crystal & symmetry & case & method & remark & result \\
\hline
TiSi$_{2}$ & Fddd & $\mathrm{Cr_{i}}$ defect & DFT (r2SCAN) & - & Bader charge on Cr -0.34 e; atomic magnetic moment of chromium 0 Bohr magnetons; V$_{rel}$ 16.6 Å3; shortest Cr-Si interatomic distance 2.10 angstrom; shortest Cr-Ti interatomic distance 2.46 angstrom \\
interstitial Cr in amorphous InGaZnO$_{4}$ & - & charge state q = +3, arithmetic mean over cells & DFT (r2SCAN) & a learned potential made the glass & Bader net charge q$_{B}$ of Cr at the top of the migration barrier 1.79 e; net spin moment at the migration saddle point 3 Bohr magnetons; shortest interatomic distance to Cr at the migration transition state 1.78 angstrom; strain energy of the glass at the transition state of migration 6.87 eV \\
PtAl2 & Fm-3m & Cr migration by the vacancy mechanism, on Al's site, paired with a vacancy of Al & DFT (r2SCAN) & - & q$_{Bader}$(Cr) at the transition state 0.85 e; local magnetic moment on Cr in the transition state 3.45 Bohr magnetons; relaxation volume at the saddle point -2.1 Å3; minimum Cr-Pt distance at the transition state 2.58 angstrom; minimum Cr-Al distance at the transition state 2.86 angstrom \\
MoN & Pnma & Cr migration by the interstitial mechanism, axes b < c < a & DFT (r2SCAN) & - & Q$_{Bader}$(Cr), lowest-energy state 0.84 e; magnetic moment of Cr in the lowest-energy state 0 Bohr magnetons; relaxation volume Ω$_{rel}$ of the lowest-energy state 13.6 Å3; d$_{min}$(Cr-N) in the lowest-energy configuration 1.81 angstrom; d$_{min}$(Cr-Mo) in the lowest-energy configuration 2.35 angstrom \\
clean Ru(0001) & - & Cr atom (bonded to 6 C, and to 3 Ru of the surface) of intact adsorbed Cr(CO)6, areal coverage of 0.99 per square nanometer & r²SCAN on r²SCAN+rVV10 geometries & at best metastable, as a reacted form is lower & ground-state partial charge on Cr from Bader analysis 1.19 e; Cr Bader charge (core-hole state, incl. hole charge) 0.93 e; screening electrons gained by the adsorbate with the core hole (Bader count, which overstates charge transfer) 0.92 \\